1. cubic BaYAg4 (F-43m, #216): r2SCAN atomic volume 23.6 Å³ per atom
2. W3MoSi2 (Fmm2): WC DOS within ~0.2 eV of EF 0.617 states/eV per atom
3. TaS2 (R-3m), at 4 GPa: r2SCAN+D3(BJ) a-axis lattice constant 3.318 Å, c-axis length 17.36 Å, ρ 7.375 g/cm3, mean NN distance 2.449 Å, shortest Ta–neighbor distance in the first coordination shell 2.449 Å, longest center-to-vertex distance in the Ta coordination polyhedron 2.449 Å; vs lab value: TaS2 (trigonal) at ambient pressure: density 7.1 g/cm³ (powder, pyknometric)
4. tetragonal CaFeIrGe2 (I-4m2, #119), (100) in-plane biaxial strain of +1.5%, no out-of-plane cell relaxation: HISS calculated electronic band gap 0.00 eV
5. tetragonal ZrWGe (I4/mmm, #139): BEEF-vdW (remark: doubtful: it includes the strain energy of another functional's geometry) enthalpy of formation -0.43 eV per atom
6. monoclinic PdNb2Te6 (C2/m, #12): rVV10 atomic volume 28.2 Å³ per atom
7. orthorhombic Ti3Mo5 (Cmmm, #65): PBEsol DOS within ~0.2 eV of EF 1.288 states/eV per atom
8. tetragonal Sc4Pt3Zn (P4/mmm, #123): optB88-vdW DOS within ~0.2 eV of EF 0.604 states/eV per atom